{"compound": "bare Ru(0001) slab", "system": "reaction HfCpCl3 → Hf(C5H5)Cl2* + Cl* (HfCpCl3 = trichloro(cyclopentadienyl)hafnium) at a full inhibitor layer of (dimethylamino)trimethylsilane (bound by SiMe3(NMe2) → SiC5H14N* + ½ H2; 1.9 per nm²), less one molecule per cell,, slab cell with a surface area of 1.57 nm²", "method": "r2SCAN+rVV10", "remark": "not checked against measurements; an unconfirmed saddle", "transition-state energy relative to the separated reactants [eV]": -2.69, "reaction barrier from the adsorbed state [eV]": 0.15, "change in transition-state energy on inhibition, inhibited minus uninhibited, most favourable site on each surface [eV]": 0.19}
{"compound": "amorphous Si3N4 with surface densities of 4.3 NH2 and 4.3 NH per nm²", "system": "reaction N-H* + Ru(PhEt)(Et-chd) → N-Ru(PhEt)(Et-chd·H)* (Ru(PhEt)(Et-chd) = (1-ethyl-1,4-cyclohexadiene)(ethylbenzene)ruthenium), slab cell with a surface area of 1.16 nm²", "method": "HSE06-D3(BJ)//r2SCAN+rVV10", "remark": "r2SCAN+rVV10 missed its lab check on barriers; a lower path may exist; its edge-sharing tetrahedra may be unusually reactive; one patch of a glass that a learned potential made; the slab has a lower form", "transition-state energy relative to the separated reactants [eV]": 0.88}
{"compound": "bare W(110)", "system": "reaction [C4H10O3P]H* + Hf(MeCp)2Me(OMe) → [C4H10O3P]Hf(MeCp)2(OMe)* + CH4 (Hf(MeCp)2Me(OMe) = methoxo(methyl)bis(methylcyclopentadienyl)hafnium) at a full inhibitor layer of butylphosphonic acid (bound by BuPO3H2 → PC4H10O3* + ½ H2; 5.4 per nm²), less one molecule per cell,, 1.48 nm² cell", "method": "r2SCAN+rVV10", "remark": "not checked against measurements; the reference layer relaxed to a lower form", "transition-state energy relative to the separated reactants [eV]": 1.06, "reaction barrier from the adsorbed state [eV]": 1.70}
{"compound": "amorphous SiO2 surface with an OH density of 4.1 nm⁻²", "system": "reaction O-[C3H9Si]* + Ru(EtCp)2 → O-Ru(EtCp)* + [C3H9Si]EtCp (Ru(EtCp)2 = bis(ethylcyclopentadienyl)ruthenium) at a full inhibitor layer of hexamethyldisilazane (bound by SiMe3(NHSiMe3) + H* → SiC3H9* + SiC3H11N; 2.8 per nm²), less one molecule per cell,, slab cell with a surface area of 1.45 nm²", "method": "optB88-vdW//r2SCAN+rVV10", "remark": "not checked against measurements; a higher saddle may lie on the way; from a constrained structure, not a true saddle; one patch of a glass that a learned potential made; the slab has a lower form", "transition-state energy relative to the separated reactants [eV]": 2.72, "reaction barrier from the adsorbed state [eV]": 3.71}
{"compound": "bare Cu(111)", "system": "reaction [C5H9O2]* + Ru(tmm)(CO)3 → [C5H9O2]Ru(tmm)(CO)2* + CO (Ru(tmm)(CO)3 = tricarbonyl(trimethylenemethane)ruthenium) at a full inhibitor layer of pivalic acid (bound by tBuCOOH → C5H9O2* + ½ H2; 3.4 per nm²), 1.48 nm² cell", "method": "rev-vdW-DF2//r2SCAN+rVV10", "remark": "not checked against measurements; a higher saddle may lie on the way; an unconfirmed saddle", "transition-state energy relative to the separated reactants [eV]": 2.62, "reaction barrier from the adsorbed state [eV]": 3.02}
{"compound": "bare Mo(110) slab", "system": "reaction MoCl5 → MoCl4* + Cl* at a full inhibitor layer of aniline (bound by aniline → C6H6N* + ½ H2; 2.6 per nm²), slab cell with a surface area of 1.54 nm²", "method": "rev-vdW-DF2//r2SCAN+rVV10", "remark": "not checked against measurements; from a constrained structure, not a true saddle; the inhibitors move aside, over an unknown barrier; the top may be a constrained point on the way into the layer", "transition-state energy relative to the separated reactants [eV]": 0.28}
{"compound": "amorphous Al2O3 surface with an OH density of 7.2 nm⁻²", "system": "reaction O-H* + MoCl5 → O-MoCl4* + HCl at a full inhibitor layer of 1,2,4-triazole (bound by triazole + OH* → C2H2N3* + H2O; 2.7 per nm²), slab cell with a surface area of 1.11 nm²", "method": "rev-vdW-DF2//r2SCAN+rVV10", "remark": "not checked against measurements; one patch of a glass that a learned potential made; the slab has a lower form", "transition-state energy relative to the separated reactants [eV]": -0.23, "reaction barrier from the adsorbed state [eV]": 1.29, "change in transition-state energy on inhibition, inhibited minus uninhibited, most favourable site on each surface [eV]": 0.78, "E(adsorbed products) − E(separated reactants) [eV]": -1.07, "reaction energy including product desorption, relative to the separated reactants [eV]": -0.77}
{"compound": "amorphous HfO2 with 6.7 OH per nm²", "system": "reaction MoO2Cl2 → MoO2Cl* + Cl* at a full inhibitor layer of butylphosphonic acid (bound by BuPO3H2 + OH* → PC4H10O3* + H2O; 3.3 per nm²), less one molecule per cell,, 1.19 nm² cell", "method": "rev-vdW-DF2//r2SCAN+rVV10", "remark": "not checked against measurements; one patch of a glass that a learned potential made", "transition-state energy relative to the separated reactants [eV]": -0.49, "reaction barrier from the adsorbed state [eV]": 0.34, "change in transition-state energy on inhibition, inhibited minus uninhibited, most favourable site on each surface [eV]": 0.86, "E(adsorbed products) − E(separated reactants) [eV]": -0.85}
{"compound": "methyl-terminated OSG (SiCOH) with Me/Si ≈ 0.33 (Si30C10O55H30 cell)", "system": "reaction Si-O + HF → Si-F + H-O of one molecule with one Si-O bond, attack at the Si of one SiO4 unit, 1.62 Å bond taken as typical, leaving O shared by 2 Si with a bridging angle of 132°", "method": "PBE0-D3(BJ) on r2SCAN+rVV10 geometries", "remark": "barely checked against measurements; the glass is a bond-switching model; probably about 0.2 eV too low, to judge by coupled cluster on molecules; the highest of 2 saddles", "relative TS energy ΔETS (w.r.t. the gas-phase reactant and guest-free glass) [eV]": 1.14, "transition-state energy above the molecule's lowest state beside the bond [eV]": 1.53}
{"compound": "pristine TiN(100)", "system": "reaction [C4H9O3P]H* + Hf(NMe2)4 → [C4H9O3P]Hf(NMe2)3* + HNMe2 (Hf(NMe2)4 = tetrakis(dimethylamido)hafnium) at a full inhibitor layer of butylphosphonic acid (bound by BuPO3H2 → PC4H10O3* + ½ H2; 5.6 per nm²), slab cell with a surface area of 1.78 nm²", "method": "optB88-vdW//r2SCAN+rVV10", "remark": "not checked against measurements; from a constrained structure, not a true saddle", "transition-state energy relative to the separated reactants [eV]": 6.21}
{"compound": "a-Na2Si2O5", "system": "reaction Si-O + H2O → Si-OH + H-O of one molecule with one Si-O bond, avg. over 3 typical bond sites", "method": "r2SCAN+rVV10", "remark": "barely checked against measurements; a learned potential made the glass; probably about 0.2 eV too low, to judge by coupled cluster on molecules; the search is unsure in glasses with a metal; at some sites the attacked bond doesn't fully break; at some sites it includes a lasting rearrangement of the glass; at some sites a higher saddle may lie on the way", "relative TS energy ΔETS (w.r.t. the gas-phase reactant and guest-free glass) [eV]": 1.06}
{"compound": "amorphous HfF4", "system": "ligand transfer F* + BCl3 → Cl* + BFCl2, which hands Cl to a top Hf atom (originally bonded to 6 F), A = 1.39 nm² per surface cell", "method": "r2SCAN+rVV10", "remark": "this method missed its lab check on barriers; a lower path may exist; much of the barrier may be the way back from a partly reacted state; one site of one small amorphous model", "transition-state energy relative to the separated reactants [eV]": -0.42, "Ea,rev (from the adsorbed products) [eV]": 0.32, "overall activation barrier including product desorption (maximum energy increase from any state to a subsequent one) [eV]": 0.32}